Simulation summary

Formula; Symmetry; System; Functional; Remark; Vertical optical ionization energy, electron to the conduction band, initial charge state 0 [eV]; Vertical photoluminescence energy for hole capture at charge 0 [eV]
IGZO (InGaZnO₄); P2/m; technetium incorporated on the gallium sublattice, ordered-cation model, N↑ − N↓ equivalent to 3 μB at q = +1 and 4 μB at q = 0; HISS; such values missed their lab check; 2.53; 1.51